m-O$_{2}$Zr, (C$_{O}$ + Ca$_{Zr}$) complex, charge -2, on the O site with 3 Zr at 2.05 to 2.16 Å, atom: O with 2 Zr at 1.98 to 2.11 Å and 1 Ca at 2.22 Å, 2.2 Å from the defect / PBEsol ΔSCF on r²SCAN geometries (remark: such values missed their lab check) / oxygen 1s core-electron binding energy minus its value at the same site in the defect-free lattice -0.77 eV / O 1s core-level binding energy shift relative to the average over O sites in the perfect crystal -1.00 eV
amorphous gallium zinc oxide with an atomic Ga:Zn ratio of 2:1, O atom (neighbours Ga at 1.84 Å (which has 4 O), Ga at 1.85 Å (5 O), Zn at 2.09 Å (4 O)), defect-free, quenched sample 4 / r²SCAN ΔSCF (remark: not checked against measurements; a learned potential made the glass) / oxygen 1s core-level binding energy minus its mean value in the film without defects -0.24 eV
hydroxylated wurtzite ZnO(0001), with 5.6 bridging OH per nm², O atom (bonded to H and O, and to Zn of the surface; donating an H bond to O; one of 2 alike) of intact adsorbed H2O2, coverage 0.92 per nm² / HSE06 ΔSCF on r²SCAN+rVV10 geometries (remark: not checked against measurements; the slab has an unscreened polarization field; at best metastable, as a reacted form is lower; a bond of the surface opens; less sure, as electrons probably drifted into a level that the hole pulls down) / O 1s core-level shift (CLS) referenced to the O with H and O as bonded neighbors in isolated gas-phase H$_{2}$O$_{2}$ -5.00 eV
amorphous SiO$_{2}$ with an amorphous Al$_{2}$O$_{3}$ overlayer, O atom (bonded to 1 Si at 1.68 Å and 2 Al at 1.89 to 1.97 Å; 2.3 Å from the defect's centre; 0.6 Å into the amorphous SiO2 from the interface) at an O vacancy with added H (charge -1; 1.4 Å into the amorphous Al2O3 from the interface) in a stack / PBEsol ΔSCF on HSE06 geometries (remark: atoms' shifts narrowly missed their lab check; one small model of the interface; includes a wider rearrangement of the stack) / O 1s binding energy shift with respect to the same atom without the defect 1.30 eV / initial-state contribution to the O 1s core-level shift relative to the same atom without the defect 1.61 eV / core-hole screening contribution to the O 1s shift with respect to the same atom in the absence of the defect -0.31 eV